| Compound | Space group | Case | Theory | Remark | Result |
|---|---|---|---|---|---|
| rhombohedral ordered Mg0.5Zn0.5O | R3m, no. 160 | - | r2SCAN | - | mean electron effective mass 0.28 m_e |
| Pb3SSe2 | P-3m1 | - | PBE | doubtful: the gap is so narrow that the bands may be inverted | hole mass (harmonic mean over directions) 0.102 m_e |
| orthorhombic TiSiS2 | Pmm2, no. 25 | [100] axis strained uniaxially by +1.5% | PBE+D3(BJ) | - | longest distance from Ti to its first shell of neighbours 2.524 Å; mean transverse strain -0.490 % |
| tetragonal AuPZr2O6 | P4/mmm, no. 123 | - | PBEsol | - | density of states within about 0.2 eV of the Fermi level 0.317 states/eV per atom |
| rhombohedral Mg3Al2O6 | R3m, no. 160 | (0001) plane strained biaxially by +1.6% | PET-MAD-S 1.6 (machine-learned potential) | - | volume 10.7 Å³/atom |
| La2FeScO6 | R-3 | -1.5% uniaxial strain along [0001] | WC | doubtful: so small a gap may close between the k-points | calculated band gap 0.04 eV |
| BN | - | 2D form, +1% in-plane biaxial strain | GFN1-xTB (tight binding) | - | calculated band gap 4.13 eV |
| cubic Cs2GeI6 | Fm-3m, no. 225 | [110] axis strained uniaxially by -3.6% | r2SCAN | - | volume 43.1 Å³/atom |